Calculated properties

Mg2Sn7Te10 in P4/mmm by r2SCAN+rVV10 → ΔHf -0.36 eV atom⁻¹
Zr3Ti3W4Se6S14 in P3 by r2SCAN+rVV10 → ΔHf -1.25 eV atom⁻¹